{"compound": "adsorbate-free TiN(100) paired with non-crystalline Al2O3 bearing 7.2 OH per square nanometre", "system": "initial uptake of bis(cyclopentadienyl)dihydridomolybdenum after the inhibitor aniline (100 Pa; a full layer wherever it stays), precursor pressure at the surface 10 Pa", "method": "transition-state theory on rev-vdW-DF2//r2SCAN+rVV10 (no better than guessing on published processes)", "remark": "this method missed its lab check on sticking probabilities; first steps on ideal surfaces, not a film's selectivity; one patch of a glass that a learned potential made; the slab has a lower form; this approach missed its lab check on selectivity; uptake on TiN(100) is rough", "log₁₀ of the uptake-rate ratio of TiN(100) to Al2O3 at 150 °C": -43.0, "log₁₀ of the uptake-rate ratio of TiN(100) to Al2O3 at 250 °C": -34.7, "log₁₀ of the uptake-rate ratio of TiN(100) to Al2O3 at 350 °C": -29.2}